Calculations on cubic TiW [Pm3̄m] with r2SCAN+SOC yield an optical reflectivity at a wavelength of 589 nm of 44.06 %, a RI at 589 nm of 2.532, a 589 nm extinction coefficient of 2.373, a RI at 193 nm of 0.963 and a 193 nm extinction coefficient of 2.828. Calculations on monoclinic Cd₂In₂BiSbSe₂ [Pm] (1/1 superlattice) with MVS yield an electron band mass of 0.09 m_0. With r2SCAN, we obtain for monoclinic CsKTlGaPb₂ [Pm] (2/2 superlattice) an average distance d_avg from Ga to the 4 nearest atoms of 2.996 angstrom and an average distance d_avg from Tl to the 4 nearest atoms of 3.142 angstrom. With LDA, we obtain for monoclinic ZnSiPSb [Cc] (remark: doubtful: it includes the strain energy of another functional's geometry) an E_f of -0.1 eV per atom. With r2SCAN+SOC, we obtain for trigonal Nb₂C [P3̄m1] (remark: doubtful: it includes the strain energy of another functional's geometry) an E_f of -0.6 eV per atom. In the lab, Nb2C (α, orthorhombic) shows a formation enthalpy of -191.5 kJ/mol, or -0.6616 eV/atom. Calculations on trigonal Ca₂MgBeSb₂H₂ [P3m1] (3/3 superlattice) with PET-MAD-S 1.6 (machine-learned potential) yield an E_f of -0.6 eV per atom. Calculations on orthorhombic Pt₁₀CdIn [Cmmm] (1/1 superlattice) with PBEsol yield an E_f of -0.2 eV per atom. With r2SCAN, we obtain for chalcopyrite CuTlSe₂ a crystal density of 6.878 g cm⁻³, a mean distance to the closest neighbouring atom of 2.488 angstrom, an a-axis length of 5.891 angstrom, a lattice constant c of 11.85 angstrom and an average distance d_avg from Tl to the 4 nearest atoms of 2.721 angstrom. Experiment gives CuTlSe2 (I-42d) a density of 7.11 g/cm³ (chalcopyrite, L.T.) and a = 5.844, c = 11.65 Å (chalcopyrite, L.T., 298 K).